Computed values

With r2SCAN, we obtain for P substituting for Co in PtCoO2 [R-3m] (1 in 7) a lattice parameter a of 2.827 angstrom, a lattice parameter c of 17.83 angstrom, a mean distance between the dopant and its 6 nearest neighbours of 1.736 angstrom and a volume change per atom of 0.603 %. With EV93, we obtain for Ag₂Al₂STe₃ [P1] a harmonic mean of the directional hole effective masses of 0.367 m_0. Calculations on Y₃RhGa₃Sn₂ [P6̄2m] with PET-MAD-S 1.6 (machine-learned potential) yield a Voigt–Reuss–Hill shear modulus of 44.32 GPa, an E_VRH of 109.7 GPa, an elastic tensor component C11 of 105.2 GPa, an elastic tensor component C12 of 39.66 GPa, an elastic tensor component C13 of 46.64 GPa and an elastic tensor component C33 of 169.0 GPa. Calculations on an AlB2-type VB₂(101̄1) slab [P6/mmm] (d_slab = 7.8 Å) with LDA yield a WF of 4.95 eV. Experiment gives VB2 (P6/mmm) a work function of 3.88 eV (probably effective work function, thermionic emission).